Calculated properties

According to r²SCAN+rVV10 on rev-vdW-DF2 geometries, an ordered monolayer of the carboxylic acid C7H5F9O2 (R-COOH → RCOO* + ½ H2, R = 1H,1H,2H,2H-perfluorohexyl) on bare Cu(111) (3.64 molecules per nm², 2 per cell) (remark: not checked against measurements) has a reaction energy per molecule (from the uncoated surface and the gas, negative if favourable) of -1.33 eV and a work function of the uncoated surface of 4.93 eV.